Computed values

Task: estimate the hybrid DFT (HSE06) result for a substitutional Bi impurity at the Si site (Bi_Si) in sinoite (Si2N2O) (in its lowest form at each charge) (remark: not checked against measurements).
Answer: formation energy relative to the unstrained crystal at -1.5% hydrostatic volume strain, charge +1, Fermi energy at the valence band edge 113 meV, formation energy relative to the unstrained crystal at +1.5% hydrostatic volume strain, charge +1, Fermi energy at the valence band edge -144 meV, formation energy at -2% (001) biaxial strain relative to the unstrained crystal, charge state +1, Fermi level at the valence band maximum 166 meV, formation energy at +2% (001) biaxial strain relative to the unstrained crystal, charge state +1, Fermi level at the valence band maximum -413 meV, ΔE_f (q = +1, E_F = E_VBM) at -1% strain under uniaxial stress along [100] 54 meV and ΔE_f (q = +1, E_F = E_VBM) at +1% strain under uniaxial stress along [100] -65 meV

Task: estimate the hybrid DFT (HSE06) result for an added S atom (bonded to 3 O at 1.51 to 1.61 Å; 2.3 Å into the amorphous InGaZnO4 from the interface) at an O vacancy with added S (charge +6; 2.3 Å into the amorphous InGaZnO4 from the interface) in a stack of amorphous InGaZnO4 with an amorphous Al2O3 overlayer (remark: one small model of the interface; includes a wider rearrangement of the stack; an unsure alignment; atoms move off their sites; the passivant doesn't stay bonded at the defect).
Answer: ground-state S partial charge from intrinsic atomic orbitals 1.69 e

Task: estimate the PBEsol on r2SCAN geometries result for interstitial Li at the intrinsic stacking fault on (111) in ZnS in F-43m (charge +1) (remark: not checked against measurements).
Answer: minimum segregation energy over sites in the planar fault, for the side of the polar fault on which the defect has the lower energy, negative if bound to the fault 0.000 eV and segregation energy (on the site near the fault that is lowest in r2SCAN, but not in this method, negative if bound, from the side of the polar fault on which the guest's energy is lower) 0.014 eV

Q: What does r2SCAN+rVV10 give for the etch step (*Ge)(*Si)Ge(OH)2 + H2O(g) + H2O(g) → (*Ge)Ge(OH)3 + *SiH + H2O(g) (H2O breaking the Ge-Si back bond, with a second H2O as the proton's relay; once the site has reacted with 1 H2O) on Si0.5Ge0.5(100)-2×1 with one H saturating the dangling bond of each dimer atom (at the Ge that starts bonded to O at 1.79, O at 1.80, Si at 2.40 and Ge at 2.44 Å, whose 2.40 Å bond breaks, 1.22 nm² cell) (remark: one random arrangement of the alloy)?
A: The ΔE_ZPE, adsorbed reactant to TS is -0.15 eV, the zero-point energy difference, transition state minus isolated reactants is 0.06 eV, the ZPE correction to the coadsorption energy of both molecules before reaction is 0.21 eV and the ZPE correction to the reaction energy (separated reactants → separated products) is 0.00 eV.

Q: What does harmonic transition-state theory on RPBE//rev-vdW-DF2 give for the reaction TiCpCl3* → Ti(cyclo[CCHCHCHCH])Cl3* + H* on Si-terminated C54-TiSi2(111) precovered with 8.8 Si per nm² (1.36 nm² cell) (remark: the barrier may be far too high, as the top wasn't joined to the reactant; no saddle, as the path falls straight to the products; may be too fast, as any rise to the separated fragments isn't counted)?
A: The base-10 logarithm of the reactive sticking coefficient at 300 °C is -19.0.

Task: estimate the LAK ΔSCF on r2SCAN geometries result for an O atom (neighbours Ga at 1.81 Å (which has 4 O), In at 2.15 Å (6 O), In at 2.17 Å (4 O); 2.85 Å from the defect) at an O vacancy holding one H (charge -1; as H on metal; the missing O was bonded to 2 In, 1 Ga and 1 Zn; nearest metals Ga at 2.1 Å, In at 2.1 Å, Zn at 2.5 Å, In at 2.5 Å and In at 3.6 Å) in a-InGaZnO (In:Ga:Zn = 3:2:1) (remark: not checked against measurements; a learned potential made the glass; metals trap two of the electrons, and in HSE06 such forms are almost never as stable as charge +1; includes a lasting rearrangement of the glass; without the cell's charged background, about 0.2 eV higher per unit of positive charge).
Answer: ΔBE(O 1s) relative to the O mean in the defect-free film -0.55 eV

Task: estimate the r2SCAN+rVV10 result for a short-circuited Au(001)/KNbO3(001)/Au(001) capacitor with a tetragonal P4mm film (16 cation planes thick, ending in NbO2 below and KO above, fcc Au strained to fit the film, abrupt single-domain model, polarized toward the top interface, planes counted from the interface that the polarization points away from) (remark: not checked against measurements).
Answer: DOS(E_F) of cation plane 1 0.024 per eV per cation, DOS(E_F) of cation plane 2 0.00087 per eV per cation, DOS(E_F) of cation plane 3 0.0022 per eV per cation, DOS(E_F) of cation plane 4 1.6e-05 per eV per cation, DOS(E_F) of cation plane 5 0.00017 per eV per cation and DOS(E_F) of cation plane 6 7.3e-07 per eV per cation

Q: What does DFT (r2SCAN) give for the Mg–Na complex (Mg_Cu–Na_Cu) in cuprite (Cu2O) (charge +1, atom: Na with 4 O at 2.23 to 2.32 Å and 5 Cu at 2.57 to 2.85 Å, part of the defect)?
A: The ground-state Bader charge of Na is 0.84 e.